monoclinic La3Pt3Ga8 (C2/m)
functional: r²SCAN
resistivity times mean free path along worst axis: 46.4 ×10⁻¹⁶ Ω m²

monoclinic In5Sn4Bi2 (C2/m)
functional: r²SCAN
resistivity times mean free path along worst axis: 17.6 ×10⁻¹⁶ Ω m²

In3Sn2 (R-3m)
functional: r²SCAN
resistivity times mean free path along worst axis: 8.96 ×10⁻¹⁶ Ω m²

monoclinic Gd2Mo2C3 (C2/m)
functional: r²SCAN
resistivity times mean free path along worst axis: 64.2 ×10⁻¹⁶ Ω m²

Mg3AgSn2 (P4/mmm)
functional: r²SCAN
resistivity times mean free path along worst axis: 9.91 ×10⁻¹⁶ Ω m²

Ag13Al5 (Pm)
functional: r²SCAN
resistivity times mean free path along worst axis: 16.5 ×10⁻¹⁶ Ω m²

orthorhombic Y2Ga2Sn (Cmmm)
functional: r²SCAN
resistivity times mean free path along worst axis: 23.4 ×10⁻¹⁶ Ω m²

hexagonal Ta4AlSiC2 (P-6m2)
functional: r²SCAN
resistivity times mean free path along worst axis: 122 ×10⁻¹⁶ Ω m²